Computed values

According to PET-OMat-S (machine-learned potential), Mg2ZrCu in I4/mmm has a lowest zone-centre optic mode frequency (negative when imaginary) of 68.72 cm^-1.

At the PET-OMAD-S (machine-learned potential) level, Sr2Zn3Al5 in P-4m2 shows a lowest zone-centre optic mode frequency (negative when imaginary) of 70.15 cm^-1.

According to MACE-MPA-0 (machine-learned potential), Ti2ScN in P63/mmc has a lowest zone-centre optic mode frequency (negative when imaginary) of 43.93 cm^-1.

At the PET-MAD-S 1.6+D3(BJ) (machine-learned potential) level, AgYF4 in P4/mmm shows a lowest zone-centre optic mode frequency (negative when imaginary) of 100.8 cm^-1.

At the rVV10 level, C8H4N2Se2 in P21/c shows a lowest zone-centre optic mode frequency (negative when imaginary) of 33.78 cm^-1.

According to DFT (PBEsol), LaZnGe in P63/mmc has a lowest zone-centre optic mode frequency (negative when imaginary) of 68.58 cm^-1.

According to DFT (PBEsol), Ba2Ag4InGe3 in P-4m2 has a lowest zone-centre optic mode frequency (negative when imaginary) of 45.42 cm^-1.

At the PET-OMAD-S (machine-learned potential) level, TlCuTiSe3 in P21/m shows a lowest zone-centre optic mode frequency (negative when imaginary) of 29.61 cm^-1.

According to DFT (PBEsol), Mo3Ir2NiSi3 in P3m1 has a lowest zone-centre optic mode frequency (negative when imaginary) of 49.78 cm^-1.

According to MACE-MPA-0 (machine-learned potential), ScInTe2 in R-3m has a lowest zone-centre optic mode frequency (negative when imaginary) of 45.70 cm^-1.

At the PET-MAD-S 1.6 (machine-learned potential) level, Sr2HFBr2 in P-4m2 shows a lowest zone-centre optic mode frequency (negative when imaginary) of 88.71 cm^-1.

At the PET-MAD-S 1.6+D3(BJ) (machine-learned potential) level, C2H6O6 in P21/c (at 6 GPa) shows a lowest zone-centre optic mode frequency (negative when imaginary) of 72.23 cm^-1.

According to MACE-MPA-0 (machine-learned potential), KLiHgAs in R3m has a lowest zone-centre optic mode frequency (negative when imaginary) of 67.19 cm^-1.

According to rVV10, AuInF5 in P4/n has a lowest zone-centre optic mode frequency (negative when imaginary) of -36.88 cm^-1.

At the DFT (LDA) level, RbCN in Pmmn shows a lowest zone-centre optic mode frequency (negative when imaginary) of 34.51 cm^-1, an average high-frequency dielectric constant of 2.220 and a static refractive index n(0) averaged over directions of 1.490.

According to CHGNet 0.3.0 (machine-learned potential), UFe3B2 in P6/mmm ((0001)-plane biaxial strain: +4.5%) has a lowest zone-centre optic mode frequency (negative when imaginary) of -58.88 cm^-1.

At the PET-OMat-S (machine-learned potential) level, Cu3AsTe4 in Pm shows a lowest zone-centre optic mode frequency (negative when imaginary) of 31.23 cm^-1.

At the PET-OMAD-S (machine-learned potential) level, Ga5Al2As4P3 in R3m shows a lowest zone-centre optic mode frequency (negative when imaginary) of 35.48 cm^-1.

At the SevenNet-0 (machine-learned potential) level, ZrTi5Sn2O in Cm shows a lowest zone-centre optic mode frequency (negative when imaginary) of 55.48 cm^-1.

According to PET-MAD-S 1.6 (machine-learned potential), Ta4Ru5Ag in C2/m has a lowest zone-centre optic mode frequency (negative when imaginary) of 74.77 cm^-1.

At the PET-OMat-S (machine-learned potential) level, Nb6Mo5Ti in Immm shows a lowest zone-centre optic mode frequency (negative when imaginary) of 128.1 cm^-1.

According to PET-OMat-S (machine-learned potential), FeCo2Pd in P3m1 has a lowest zone-centre optic mode frequency (negative when imaginary) of 61.53 cm^-1.

At the SevenNet-0+D3(BJ) (machine-learned potential) level, BaPbI in R-3m shows a lowest zone-centre optic mode frequency (negative when imaginary) of 27.55 cm^-1.

At the r2SCAN+D3(BJ) level, C18H12N2O2 in C2 shows a lowest zone-centre optic mode frequency (negative when imaginary) of 52.54 cm^-1.

According to SevenNet-0 (machine-learned potential), Rh3AgCu4 in Cm has a lowest zone-centre optic mode frequency (negative when imaginary) of 42.04 cm^-1.

At the DFT (PBEsol) level, TaTi3SiC2 in Cmcm shows a lowest zone-centre optic mode frequency (negative when imaginary) of 106.5 cm^-1.

At the SevenNet-0 (machine-learned potential) level, In2Ga3As2Sb3 in Imm2 shows a lowest zone-centre optic mode frequency (negative when imaginary) of 36.40 cm^-1.

At the PET-OMat-S (machine-learned potential) level, Ag4InSn2Sb in Pmm2 shows a lowest zone-centre optic mode frequency (negative when imaginary) of 25.59 cm^-1.

At the BEEF-vdW level, BiSb5Te9 in P3m1 shows a lowest zone-centre optic mode frequency (negative when imaginary) of 10.42 cm^-1.

At the MACE-MPA-0 (machine-learned potential) level, Zr2Au2C in R-3m shows a lowest zone-centre optic mode frequency (negative when imaginary) of 57.25 cm^-1.

According to MACE-MPA-0 (machine-learned potential), In6GaP7 in R3 has a lowest zone-centre optic mode frequency (negative when imaginary) of 70.60 cm^-1.

At the MACE-MPA-0 (machine-learned potential) level, AgBi3O6 in P2/m shows a lowest zone-centre optic mode frequency (negative when imaginary) of 50.20 cm^-1.